{"formula": "Y5Sc3Sb8", "sg": "R-3m", "case": "neutral Sc-on-Y antisite (site 1 of 3), 32-atom cell, from the pure elements", "xc": "SevenNet-0 (machine-learned potential)", "defect formation energy [eV]": 0.26}
{"formula": "CoGaMn", "sg": "#107", "case": "(110) face, 10.4 Å thick film", "xc": "HSEsol", "computed band gap [eV]": 0.00}
{"formula": "Se6VZr2", "case": "Br_Se center in a sheet, 1 in every 24 substituted", "xc": "PBEsol", "substitution energy [eV]": -0.84}
{"formula": "S8SnTaW2", "case": "2D sheet", "xc": "PBEsol", "work function [eV]": 5.82}
{"formula": "CdCl6InTi", "sg": "#149", "xc": "r2SCAN", "net moment [μB per atom]": 0.11}
{"formula": "AgBi4Li3O8Se4Zr2", "sg": "#21", "xc": "MACE-MPA-0 (machine-learned potential)", "volume [Å³ per atom]": 16.0}
{"formula": "GeSi", "sg": "#5", "xc": "LAK", "computed widest gap near the Fermi level [eV]": 1.024, "computed gap between filled and empty levels [eV]": 1.024, "measured": "Si0.5Ge0.5 (alloy, amorphous): optical gap 1.43 eV (film, hydrogenated a-Si,Ge:H, about 50 at.% Ge, magnetron sputtered, Tauc plot)"}
{"formula": "w-BN", "case": "Cr_B center, 1 in every 24 substituted", "xc": "PBEsol", "net spin moment of the cell [μB]": 3, "largest spin moment on one atom [μB]": 2.542}
{"formula": "Cu2HgSnSe2Te2", "sg": "Fmm2", "case": "neutral Cu vacancy, 32-atom cell", "xc": "r2SCAN", "mean outward shift of the defect site's first shell of neighbours [Å]": -0.061, "largest shift of a host atom [Å]": 0.159}
{"formula": "VPd3", "sg": "Pm-3m", "case": "(111) surface, 4.4 Å film", "xc": "BEEF-vdW", "computed band gap [eV]": 0.00}
{"formula": "SrZnSn2", "sg": "P21/m", "case": "(110) surface, 9.8 Å film", "xc": "HISS", "remark": "doubtful: the cells may differ in a second way, such as a distortion that only some of them made, so their differences needn't come from the stated change", "work function [eV]": 3.71}
{"formula": "ZrTa2Nb3", "sg": "P4/mmm", "case": "(110) surface, 7.0 Å film", "xc": "HSEsol", "computed band gap [eV]": 0.00}